According to HSE06, Pb4SeS3 [Cmmm] has a calculated bandgap of 0.81 eV.

At the r²SCAN level, ZnO [#156] shows a hole effective mass mh* harmonically averaged over directions of 0.575 mₑ and a median optical transition energy of 8.003 eV. In the lab, ZnO (P63mc) shows a hole mass of 0.59 m_e (overall value).

According to PBEsol, GaAl₃As₂P₂ [#6] (remark: doubtful) has a me* of 0.33 mₑ.

According to r²SCAN, Mn₂Rh₃Ge [#164] has a bulk modulus of 196 GPa.

At the r²SCAN level, K₆Na₆BiAs₃ [#8] shows an enthalpy of formation of -0.51 eV per atom.

According to PBEsol, Hf8W [I4/mmm] has a D_calc of 14.37 g/cc, a nearest-neighbor distance averaged over all atoms of 2.903 Å, a cell length a of 10.56 Å, a c-axis length of 3.342 Å and a mean first-shell distance at the Hf site of 3.146 Å.

According to rMS-RPBEl, CaAu₄Bi₄ [#87] (remark: doubtful: it includes the strain energy of another functional's geometry) has an enthalpy of formation of -0.27 eV per atom.

According to G0W0+BSE, SnWO₅ [#5] has a binding energy Eb of the lowest-energy direct exciton of 0.724 eV, an E_opt (first bright exciton) of 3.933 eV and a refractive index at 589 nm including excitonic effects of 2.222.

According to PBEsol, Pd7Al3 [C2/m] has a θD from the mean sound velocity of 356.3 K.

At the LDA level, SrSbAsO₆ [#149] (+4.5% shear deformation between [1-100] and [0001]) shows a calculated lowest direct bandgap of 3.314 eV.

According to BEEF-vdW, Cu₂VGaO₄ [#187] (in the Cu₂AlGaO₄ lattice) has a DOS within ~0.4 eV of EF of 0.291 states/eV per atom, a spin polarization ratio near the Fermi energy of 96.78 % and a largest local spin magnetic moment μ_spin of 1.782 μB.

At the BLYP level, Ir2CuAl4 [R-3m] (remark: doubtful: it includes the strain energy of another functional's geometry) shows an enthalpy of formation of -0.78 eV per atom.